Calculated properties

monoclinic As3 Cu1 Sn2 (space group Cc) by DFT (PBEsol) (remark: without LO-TO splitting) => top optical phonon 246 cm⁻¹
rhombohedral Hf1 Sn4 Ti6 (space group R-3m) by PET-OMat-S (machine-learned potential) (remark: without LO-TO splitting) => top optical phonon 264 cm⁻¹
Sc8RuCu2 (space group C2/m) by DFT (PBEsol) (remark: without LO-TO splitting) => top optical phonon 273 cm⁻¹
tetragonal Al1 Co1 Fe4 (space group P4/mmm) by PET-OMat-S (machine-learned potential) (remark: without LO-TO splitting) => top optical phonon 324 cm⁻¹
tetragonal Au1 In4 Pd1 (space group P4/mmm) by PET-OMat-S (machine-learned potential) (remark: without LO-TO splitting) => top optical phonon 155 cm⁻¹
monoclinic Ca1 Ni3 Sb2 (space group C2/m) by DFT (PBEsol) (remark: without LO-TO splitting) => top optical phonon 293 cm⁻¹
TaPt3Ni (space group C2/c) by EAM (force field) (remark: without LO-TO splitting) => top optical phonon 210 cm⁻¹
rhombohedral C3 N1 Ti2 Zr2 (space group R-3m) by PET-OMAD-S (machine-learned potential) (remark: without LO-TO splitting) => top optical phonon 695 cm⁻¹
rhombohedral Ir1 K1 S2 (space group R-3m) by MACE-MPA-0 (machine-learned potential) (remark: without LO-TO splitting) => top optical phonon 325 cm⁻¹
Ti3CuAl2 (space group P2/m) by MACE-MPA-0 (machine-learned potential) (remark: without LO-TO splitting) => top optical phonon 316 cm⁻¹
tetragonal In1 Mg2 Sn1 Sr1 (space group I4mm) by DFT (PBEsol) (remark: without LO-TO splitting) => top optical phonon 237 cm⁻¹
Hf2RhZn (space group P4/mmm) by DFT (PBEsol) (remark: without LO-TO splitting) => top optical phonon 166 cm⁻¹
La2AlSi (space group Amm2) by DFT (PBEsol) (remark: without LO-TO splitting) => top optical phonon 342 cm⁻¹
monoclinic Hf1 N4 Sc5 (space group C2/m) by MACE-MPA-0 (machine-learned potential) (remark: without LO-TO splitting) => top optical phonon 501 cm⁻¹
Ir3InAl2 (space group P4/mmm) by PET-MAD-S 1.6 (machine-learned potential) (remark: without LO-TO splitting) => top optical phonon 412 cm⁻¹
VIr2Zn (space group P4/mmm) by PET-OMAD-S (machine-learned potential) (remark: without LO-TO splitting) => top optical phonon 284 cm⁻¹